DFT results

With r2SCAN+rVV10, we obtain for (1-ethyl-1,4-cyclohexadiene)(ethylbenzene)ruthenium adsorbed on a full inhibitor layer of (dimethylamino)trimethylsilane (bound by SiMe3(NMe2) → SiC5H14N* + ½ H2; 1.9 per nm²) on bare (0001) face of ruthenium (supercell area of 1.57 nm²) a shortest carbon–hydrogen distance, from the molecule to an inhibitor of 2.57 Å, a precursor Ru height relative to the top of the undisturbed layer (highest heavy atom) of 2.7 Å and a net Bader charge of the adsorbed molecule of 0.00 e.
With r2SCAN+rVV10, we obtain for bis(ethylcyclopentadienyl)ruthenium adsorbed on a full inhibitor layer of butanethiol (bound by BuSH → C4H9* + S* + ½ H2; 2.7 per nm²) on bare (110) face of tungsten (supercell area of 1.48 nm²) a shortest carbon–hydrogen distance, from the molecule to an inhibitor of 2.54 Å, a precursor Ru height relative to the top of the undisturbed layer (highest heavy atom) of 1.9 Å and a net Bader charge of the adsorbed molecule of 0.01 e.